First-principles data

We ran HSE06 on Lu₆Se₅ (lutetium selenide) in C2/m and found that its computed electronic band gap is 0.0 eV.

We ran r2SCAN on the Ti-Ir compound TiIr₂ in Pnma and found that its D(E) averaged from about 0.4 eV below to about 0.4 eV above EF is 0.600 states/eV per atom, its G_VRH is 146.9 GPa, its VRH-averaged elastic modulus E is 375.8 GPa, its relative energy E_rel (reference: Cmmm structure) is 47.68 meV atom⁻¹, its νH is 0.279 and its longitudinal sound speed in the polycrystalline material is 5.397 km/s.